First-principles data

Q: What does RPBE give for B diffusion along the (11-23)[1-100] symmetric tilt grain boundary in hcp Ru (remark: the same calculation in r2SCAN missed its lab check)?
A: The E(substitutional B) − E(most stable B state there) is 1.30 eV and the interstitial boron energy relative to the most stable boron state there is 0.00 eV.

Task: estimate the PBEsol on HSE06 geometries result for La on Zr's site next to interstitial H in HfZrO4 (Pc) (polar orthorhombic phase, Hf and Zr in alternate (001) planes, charge -1, spin 1/2, about C1 symmetry, nucleus: La with 8 O at 2.21 to 2.93 Å and 1 H at 2.94 Å, part of the defect, 4.03 Å from the atom with the most spin) (remark: this charge is never the stable one).
Answer: spin-up minus spin-down electron count in the atom's Voronoi cell 0.003 electrons